First-principles data

Task: estimate the PBEsol result for AlB2-type ScB2 (space group P6/mmm) (at 3 GPa).
Answer: electrical resistivity at 300 K 7.5 μΩ·cm
In the lab, ScB2 (P6/mmm) at ambient pressure shows a resistivity of 55 μΩ cm.